Simulation summary

RPBE + Boltzmann transport predicts that ScPd in Pm-3m (remark: the same calculation in r2SCAN missed its lab check; the phonons aren't converged) has an intrinsic (phonon-limited) resistivity ρ at 295 K of 10.4 μΩ cm, an intrinsic (phonon-limited) resistivity ρ at 373 K of 13.3 μΩ cm and an intrinsic (phonon-limited) resistivity ρ at 673 K of 24.3 μΩ cm.